Calculated properties

- TiHgCs2O4 (P21/m): r2SCAN+U formation energy -2.03 eV per atom